DFT results

formula	space group	system	functional	remark	defect formation energy [eV]
ZrNiAuAl	P-6m2, no. 187	neutral Zr vacancy defect (Vac<sub>Zr</sub>) (8-fold site), 32-atom cell, from the pure elements	PET-OMAD-S (machine-learned potential)	-	3.2
Nb<sub>14</sub>VSn	P4/mmm, no. 123	neutral Nb vacancy defect (Va<sub>Nb</sub>) (site 1 of 5), 32-atom cell, from the pure elements	PBEsol	-	2.5
sodium hexafluorozirconate (Na<sub>2</sub>ZrF<sub>6</sub>)	P-31m, no. 162	neutral interstitial Zr (Zr<sub>i</sub>), 27-atom cell, from the pure elements	PBEsol	-	3.8
BaAl<sub>4</sub>Se<sub>7</sub>	Pc, no. 7	neutral Al vacancy defect (Vac<sub>Al</sub>) (site 1 of 4), 24-atom cell, from the pure elements	PBEsol	-	3.6
Hf2TiRh2NiAl3	Amm2	neutral Al vacancy (4-fold site), 27-atom cell, from the pure elements	HSE06	doubtful: it includes the strain energy of another functional's geometry	3.3
BaGaSnSb<sub>3</sub>	P2<sub>1</sub>/m, no. 11	neutral Sb vacancy defect (Vac<sub>Sb</sub>) (next to 2 Ba, 3 Ga and 1 Sn), 24-atom cell, from the pure elements	SevenNet-0 (machine-learned potential)	-	0.8
TaNbMo<sub>2</sub>S<sub>8</sub>	Pmm2, no. 25	neutral Ta on the Mo site (Ta<sub>Mo</sub>) (site 2 of 2), 24-atom cell, from the pure elements	LDA	doubtful: it includes the strain energy of another functional's geometry	-0.8
MgPb2S2Se	P3m1	neutral Pb vacancy (next to 3 S and 3 Se), 24-atom cell, from the pure elements	BLYP	doubtful: it includes the strain energy of another functional's geometry	2.1
Fe<sub>7</sub>Ni	R-3m, no. 166	neutral Ni vacancy defect (Vac<sub>Ni</sub>), 32-atom cell, Fe-rich	SevenNet-l3i5 (machine-learned potential)	-	1.0
FrNa2SbS4	I-42m	neutral Na vacancy, 32-atom cell, from the pure elements	HSE06	doubtful: it includes the strain energy of another functional's geometry	4.1
Zr<sub>5</sub>TaC<sub>2</sub>N<sub>4</sub>	P-6m2, no. 187	neutral N vacancy defect (Vac<sub>N</sub>) (6-fold site), 48-atom cell, from the pure elements	r2SCAN	-	3.4
Nb<sub>14</sub>RuPt	Cmmm, no. 65	neutral Nb vacancy defect (Vac<sub>Nb</sub>) (site 2 of 6), 32-atom cell, from the pure elements	r2SCAN	-	3.1